Computed values

r²SCAN+D3(BJ) predicts that NbVO5 (Pnma) has a calculated largest E_g near the Fermi energy of 2.334 eV and a calculated occupied-unoccupied gap of 2.334 eV.

r2SCAN gives a neutral Zn vacancy (site 1 of 4) in Mg2CdZn4O7 (R3m) (42-atom cell) an average outward displacement of the defect's nearest neighbors of 0.257 angstrom and a largest host-atom relaxation distance of 0.334 angstrom.

r2SCAN gives Pd_Cu (6-fold site) in Cu4PtSr (P-6m2) (sublattice concentration 1/24) a DOS near E_F (about ±0.4 eV) of 0.281 states/eV per atom.

r2SCAN predicts that a (001)-oriented Ni8SbSn2 surface (Immm) (film thickness 16.4 Å) has a workfunction of 4.53 eV.